Computed values

compound; case; theory; remark; transition level above valence band of β-Ga2O3 (+1/-1) [eV]; transition level below conduction band of β-Ga2O3 (+1/-1) [eV]; transition level above valence band of amorphous Al2O3 (+1/-1) [eV]; transition level below conduction band of amorphous Al2O3 (+1/-1) [eV]
interstitial H near the interface of amorphous Al2O3 on β-Ga2O3(-201); depth of 1.1 Å in amorphous Al2O3 from interface 2, 1 O neighbor(s) in charge state +1, 1 Ga neighbor(s) in charge state -1; hybrid DFT (HSE06); "one site in one model; this method missed its lab check"; 3.95; 0.24; 3.24; 2.20